DFT results

* zinc tungstate (ZnWO₄), (001) surface slab, about 7 Å thick, with Se for the outermost O: DFT-HSE06 IP 5.17 eV
* gamma-GaSe (R3m), sheet, 2 layers: PBE0@PBE IP 6.21 eV [measured: GaSe (phase not stated): ionisation energy 5.4 eV]
* HfTiO4 (C2/m), (100) surface, 10.1 Å film: DFT-PBEsol IP 5.99 eV
* monoclinic silver(I) carbonate(0 0 1) slab, 14.8 Å film: DFT-PBE IP 6.24 eV